DFT results

Compound & Symmetry & System & Method & Remark & Result & lab value \\
\hline
Ca$_{3}$MnO$_{7}$H$_{5}$ & P$\bar{1}$ & - & r2SCAN+U+rVV10 & - & formation energy -2.12 eV/atom & - \\
CsCrO2 & I-42d & - & HSE06 & - & calculated band gap 1.17 eV & - \\
AgLi$_{2}$As & F$\bar{4}$3m & - & r2SCAN+rVV10 & - & formation energy -0.51 eV/atom & - \\
Mn5PtGa2O12 & C2/m & - & PBEsol & the magnetic order is undecided & net magnetic moment 0.22 μB/atom & - \\
In$_{2}$MgPo$_{4}$ & I$\bar{4}$ & - & r2SCAN+rVV10 & - & volume 37.7 Å³/atom & - \\
WTa$_{2}$Se & P4/nmm & - & r2SCAN+rVV10 & - & net magnetic moment 0.00 μB/atom & - \\
BaSnB$_{2}$O$_{6}$ & R$\bar{3}$ & - & PBE & - & volume 13.3 Å³/atom & - \\
zircon-type yttrium orthoarsenate & I4$_{1}$/amd & - & PBE & - & formation energy -2.38 eV/atom & - \\
RbFe2Te3 & Cmcm & - & PBE & - & net magnetic moment 0.00 μB/atom & - \\
Fe2VO5 & P4122 & - & a study of an altermagnet's splitting in HSE06 (with r2SCAN+U's k-mesh correction) & from a coarse k-mesh & mean altermagnetic splitting in HSE06 0.254 eV & - \\
SnTl$_{2}$F$_{6}$ & P$\bar{3}$m1 & - & HSE06 & - & formation energy -2.33 eV/atom & - \\
HgCr2F6 & Fd-3m & - & r2SCAN+U & - & density 5.16 g/cm³; energy above competing phases 53 meV/atom & - \\
Mn2TaMoO6 & P21/c & - & r2SCAN+U & - & formation energy -2.44 eV/atom & - \\
Ba$_{2}$SbI & Fd$\bar{3}$m & - & r2SCAN+rVV10 & - & calculated band gap 1.14 eV & - \\
InRu$_{2}$La$_{2}$ & P4/mbm & NM calculation & r2SCAN & - & calculated band gap 0.00 eV & - \\
α-stannous selenide & Pnma & - & optB86b-vdW & - & density 6.07 g/cm³; energy above competing phases -90 meV/atom & density = 6.18 g/cm³ (orthorhombic) \\